Simulation summary

- an N dangling bond (backed by three Ga) near the interface of HfO2 on GaN(0001), 1.2 Å into the GaN from interface 2, the N face, (000-1), of GaN against HfO2, total charge 0, reaction: N• + H2 → N-H + H: DFT-HSE06 (remark: one path at one site in one model; not checked against measurements) ΔE_rxn (separated reactants → separated products) -0.13 eV
- α-cristobalite SiO2(101) with a single-silanol density of 4.9 nm⁻², reaction Zn-O-H* + GaMe3 → Zn-O-GaMe2* + CH4 (next cycle's ligand exchange; following O-H* + ZnMe2 → O-ZnMe* + CH4 and then O-ZnMe* + H2O → O-Zn(OH)* + CH4; the grafted Zn is bonded to one O and one OH of the surface), 1.63 nm² cell: r2SCAN+rVV10 TS bond length of the new H-C bond 1.44 Å, TS bond length of the new Ga-O bond 2.03 Å, TS bond length of the scissile O-H bond 1.22 Å, TS bond length of the scissile Ga-C bond 2.21 Å, lower bound on the imaginary frequency of the transition state 1217 cm⁻¹